Computed values

* RhCo8 (space group I4/mmm), neutral Rh antisite on the Co site (Rh_Co) (next to 11 Co and 1 Rh), 27 atoms per supercell: PBEsol mean outward relaxation of the nearest neighbours around the defect 0.034 Å, maximum host-atom displacement Δr_max 0.043 Å
* Sr3Ti2SnO9 (space group P-3m1), neutral Sn antisite on the Ti site (Sn_Ti), 30 atoms per supercell: PBEsol mean outward relaxation of the nearest neighbours around the defect 0.064 Å, maximum host-atom displacement Δr_max 0.072 Å